Calculated properties

Compound & System & Theory & Remark & Result \\
\hline
neutral F atom interacting with a neutral V atom in vacuum & lowest electronic state found, unrestricted calculation & scalar-relativistic r2SCAN & spin-contaminated, so the true ground state's may differ & number of spin-up minus spin-down electrons with the atoms 0.5 Å apart 0.00 \\
an isolated pair of neutral V and La atoms & lowest electronic state found, spin-unrestricted & scalar-relativistic Hartree-Fock & unlike r2SCAN's & number of spin-up minus spin-down electrons with the atoms 1.3 Å apart 2; number of spin-up minus spin-down electrons with the atoms 1.4 Å apart 4; number of spin-up minus spin-down electrons with the atoms 1.5 Å apart 4; number of spin-up minus spin-down electrons with the atoms 1.6 Å apart 4; number of spin-up minus spin-down electrons with the atoms 1.8 Å apart 2 \\
neutral I atom interacting with a neutral Au atom in vacuum & lowest electronic state found, unrestricted calculation & scalar-relativistic r2SCAN & - & number of spin-up minus spin-down electrons with the atoms 1.8 Å apart 0.00; number of spin-up minus spin-down electrons with the atoms 2 Å apart 0.00; number of spin-up minus spin-down electrons with the atoms 2.2 Å apart 0.00; number of spin-up minus spin-down electrons with the atoms 2.4 Å apart 0.00 \\
isolated neutral Cl–Cl atom pair & lowest electronic state found, unrestricted calculation & scalar-relativistic ωB97M-V & unlike r2SCAN's & number of spin-up minus spin-down electrons with the atoms 0.15 Å apart 0.00; number of spin-up minus spin-down electrons with the atoms 0.2 Å apart 0.00; number of spin-up minus spin-down electrons with the atoms 0.25 Å apart 0.00; number of spin-up minus spin-down electrons with the atoms 0.3 Å apart 0.00 \\